With r2SCAN meta-GGA, we obtain for aluminum at the (10-12)[1-210] symmetric tilt grain boundary in hcp ruthenium (1 solute atom per 0.69 nm²) (remark: not checked against measurements) a free-surface segregation energy from a substitutional site in bulk Ru (negative if bound) (solute at its most stable site on either fracture surface) of -1.17 eV.

Calculations on the model's only W atom bonded to ten W in the electrode in a stack of monoclinic HfO2(010) between W(110) electrodes with PBEsol on r2SCAN geometries (remark: atoms' shifts narrowly missed their lab check; one small model of the interface) yield an initial-state W 4f binding-energy shift (relative to the mean line inside the electrode) of -0.11 eV.

Calculations on phosphorus at an interstitial site (P_i) in zinc-blende boron nitride (chemical potentials referenced to the elemental phases) with HSE06 hybrid DFT (remark: a lower state may be missing; the guest may have taken a host atom's site; not checked against measurements) yield a formation energy with Fermi level in mid gap of 14.44 eV, a most stable charge with Fermi level in mid gap of 1 e, a formation energy with Fermi level at valence band top (charge +3) of 8.04 eV, a formation energy with Fermi level at valence band top (charge +1) of 11.55 eV and a formation energy with Fermi level at valence band top (charge 0) of 16.16 eV.

Calculations on a substitutional gold impurity at the zinc site (AuZn) in indium gallium zinc oxide (ZnInGaO4) [R3m] with HSE06 hybrid DFT yield a highest stable charge of 2 e and a lowest stable charge of -1 e.

With DFT (PBEsol), we obtain for diffusion of the Si vacancy along the coincidence interface of Si-terminated CoSi2(111) with bcc Ta(110) (matched at 5:8 surface cells, rotated by 24.7°, Ta strained by 0.5% and -1.5%) (remark: the same calculation in r2SCAN missed its lab check; an idealized interface) a segregation energy from the same defect in bulk CoSi2 (negative if bound) of -1.59 eV.

With HSE06-D3//r2SCAN+rVV10, we obtain for ZrCp(NMe2)3 adsorbed on hydroxylated anatase TiO2(001), with 4.7 terminal OH per nm² (molecular adsorption, coverage 0.78 nm⁻²) (remark: not checked against measurements; the real surface's reconstruction is left out; at best metastable, as a reacted form is lower in r2SCAN+rVV10) an adsorption energy (negative if bound) of -1.27 eV.

With B2GP-PLYP-D3(BJ)//ωB97X-D3(BJ), we obtain for gaseous Nb(NtBu)H (name: (tert-butylimido)hydridoniobium) (remark: the singlet is spin-contaminated, so the true gap is probably about twice this) an electronic energy of the singlet relative to the triplet of 0.21 eV.

With HSE06 hybrid DFT, we obtain for oxygen vacancy (V_O) close to the interface between amorphous Al2O3 and amorphous InGa3Zn2O8 (site in the amorphous InGa3Zn2O8 film, 6.5 Å off interface 2, bonds to 1 gallium, 2 indium and 1 zinc) (remark: one site in one model; a metastable level; the glass itself may hold the carrier; this method missed its lab check) a transition level above valence band of amorphous InGa3Zn2O8 (+1/0) of 2.04 eV, a transition level below conduction band of amorphous InGa3Zn2O8 (+1/0) of 0.82 eV, a transition level above valence band of amorphous Al2O3 (+1/0) of 1.62 eV and a transition level below conduction band of amorphous Al2O3 (+1/0) of 3.82 eV.